DFT results

r²SCAN gives the 237Np Mössbauer spectrum of LiNp2F8 (C2/m) a Np IS vs. NpAl<sub>2</sub> of 15 mm/s. r²SCAN predicts that Ag<sub>4</sub>PbP<sub>10</sub> (R3m) has a Bader volume averaged over Ag sites of 23.0 Å³, a Bader volume averaged over Pb sites of 26.9 Å³ and a Bader volume averaged over P sites of 20.0 Å³. r²SCAN gives Cr<sub>3</sub>FeRh<sub>6</sub> (P2<sub>1</sub>/m) a mean atomic volume of 13.5 Å3/atom. r2SCAN+rVV10 predicts that La<sub>4</sub>Bi<sub>2</sub>AsP (P2/m) has a reflectance trough wavelength of 610 nm and a dip reflectivity R<sub>dip</sub> of 31 %. r2SCAN+U gives BaMnF<sub>6</sub> (R-3m) an ab-plane effective electron mass of 4.0 m_e and an effective electron mass in the c direction of 3.3 m_e. r²SCAN gives CeIr<sub>2</sub>Ge<sub>2</sub> (P4/nmm) a Drude plasma frequency of 3.36 eV, a v<sub>F</sub>,rms of 3.32 ×10⁵ m/s, a product of resistivity and mean free path of 17.5 ×10⁻¹⁶ Ω m², a minimum plasma frequency of 1.83 eV, a plasma frequency along the direction where it is highest of 3.90 eV and a resistivity–mean free path product along the best axis of 13.2 ×10⁻¹⁶ Ω m². r²SCAN predicts that SrPtF<sub>6</sub> (R-3m) has an occupation n_5d per Pt atom of 7.4, a band center ε_5d − E<sub>VBM</sub> of occupied Pt states of -3.12 eV, an occupation n_2p per F atom of 5.6 and a band center ε_2p − E<sub>VBM</sub> of occupied F states of -3.42 eV. r²SCAN gives Ba<sub>3</sub>Cu<sub>3</sub>Zn<sub>8</sub> (Immm) a Re ε<sub>r</sub> at 633 nm wavelength of -5.9 and an imaginary permittivity ε″ at 633 nm of 12. r²SCAN gives La2Ni2SbP (P-6m2) a mean imaginary part of the interband dielectric function from 800 to 2500 nm of 18. r2SCAN shifted to the HSE06 gap predicts that Li<sub>2</sub>CuP<sub>2</sub>O<sub>7</sub> (C2/c) has a long-wavelength refractive index of 1.57, a high-frequency dielectric constant of 2.45, a n at 589 nm of 1.58, a Δn (long-wavelength limit) of 0.014, a birefringence Δn at 589 nm of 0.014 and an Abbe number V<sub>d</sub> of 50. r2SCAN+rVV10 gives CaMg<sub>5</sub>Bi<sub>4</sub> (P-3m1) a shear modulus μ of 21.0 GPa, a Young's modulus E of 53.8 GPa, a negative ratio of transverse to axial strain of 0.28, a crystallographic density D<sub>x</sub> of 5.78 g/cm³, a K of 41.1 GPa and a universal anisotropy index A^U of 0.23. r²SCAN gives Y<sub>4</sub>SiTeS<sub>2</sub> (P2/m) a DOS-weighted average of E − E<sub>F</sub> over occupied Te 5p states of -4.24 eV, an occupation n_3p per S atom of 4.7 and a DOS-weighted average of E − E<sub>F</sub> over occupied S 3p states of -5.09 eV. r2SCAN+rVV10 gives AlK2RbP2 (Ibam, no. 72) a conduction-band effective mass of 0.27 m_e. r²SCAN gives Ag5CuS3 (C2/m) a crystallographic density D<sub>x</sub> of 6.48 g/cm³. r²SCAN predicts that KMg<sub>3</sub>In<sub>2</sub> (Immm) has a density of electronic states at ε<sub>F</sub> of 0.56 per eV per atom. r2SCAN+rVV10 predicts that CaZrBi (P4/nmm) has a Ca 3d contribution to N(E<sub>F</sub>) in states per eV per Ca atom of 0.057, a Zr 4d contribution to N(E<sub>F</sub>) in states per eV per Zr atom of 0.67, a Bi 6s contribution to N(E<sub>F</sub>) in states per eV per Bi atom of 0.002 and a Bi 6p contribution to N(E<sub>F</sub>) in states per eV per Bi atom of 0.026. r²SCAN gives Mg2Zn3Ga (Cm) a formation energy from the elements of -0.12 eV atom⁻¹. r2SCAN+rVV10 predicts that ZnGaAlTe4 (I-4) has an ab-plane effective electron mass of 0.40 m_e and an effective electron mass in the c direction of 0.26 m_e. r2SCAN+U gives RaCrP<sub>2</sub>O<sub>7</sub> (P-1) an average net Bader charge per Ra atom of 1.75 e, an average net Bader charge per Cr atom of 1.53 e, an average net Bader charge per P atom of 3.86 e and an average net Bader charge per O atom of -1.57 e. r²SCAN gives Sc<sub>2</sub>Ru<sub>3</sub>Al (Cmmm) a magnitude of e²qQ/h at the Al site of 2.27 MHz and a frequency of the uppermost Al NQR line of 0.678 MHz. r²SCAN gives Co<sub>2</sub>Ni<sub>5</sub>Pd<sub>2</sub> (C2/m) a formation energy from the elements of 0.03 eV atom⁻¹. r²SCAN predicts that La<sub>4</sub>CoGa (C2/c) has a magnetic moment of 0.13 μ_B/atom. r²SCAN gives Sc2Mo4Al3C3 (Cmcm) a calculated bandgap energy of 0.00 eV. r²SCAN gives Ac2IrHg (R-3m) an average net Bader charge per Ac atom of 1.52 e, an average net Bader charge per Ir atom of -2.08 e and an average net Bader charge per Hg atom of -0.96 e.